DFT results

1. AuCoNi in I4mm, tetragonal: r2SCAN meta-GGA formation energy 0.15 eV atom⁻¹